Simulation summary

formula & symmetry & method & enthalpy of formation [eV/atom] \\
\hline
RbKAuAs & Ama2 & r2SCAN+rVV10 & -0.6 \\
CrNbO4 & Pbcn & r2SCAN+U & -2.8 \\
LaMg2AuGa & I4mm & r2SCAN meta-GGA & -0.6 \\
SrCaGa & Pnma & r2SCAN meta-GGA & -0.4 \\
Ti4NbAl & Cmcm & r2SCAN meta-GGA & -0.1 \\
C8H12N2O6 & P21/c & r2SCAN+rVV10 & -0.5 \\
Rb2Te2Se3 & C2/m & r2SCAN+rVV10 & -0.6 \\
SrFeNiAs2 & I-4m2 & r2SCAN meta-GGA & -0.7 \\
Zr2IrSi2 & C2/m & r2SCAN meta-GGA & -1.1 \\
La4Ir2Ge & I-42d & r2SCAN meta-GGA & -0.8 \\
Mn7W(PO4)12 & P1 & r2SCAN+U & -2.1 \\
CoPdSb4 & P2/m & r2SCAN meta-GGA & -0.2 \\
Ba3Zn4Ga2 & C2/m & r2SCAN meta-GGA & -0.3 \\
K2Tl2CdF6 & C2/m & r2SCAN meta-GGA & -2.4 \\
NiPd(NH3)4(C2O4)2·4H2O & I222 & r2SCAN+U+rVV10 & -0.9 \\
Sr2YGaTe5 & Cmc21 & r2SCAN+rVV10 & -1.5 \\
C16H19CrS2 & P-1 & r2SCAN+rVV10 & -0.1 \\
Au2AgGe & Fm-3m & r2SCAN meta-GGA & 0.1 \\
Mg2Co & I4/mcm & r2SCAN meta-GGA & 0.1 \\
Ba2TiSe4 & I4/mmm & r2SCAN+rVV10 & -1.9 \\
Nb5Cu & P4/mmm & r2SCAN meta-GGA & 0.0 \\
Y2Ru2Ga & Immm & r2SCAN meta-GGA & -0.5 \\
BaSn2Te3 & Pmc21 & r2SCAN+rVV10 & -0.8 \\
Pd2Au4Bi3 & C2/m & r2SCAN meta-GGA & 0.0 \\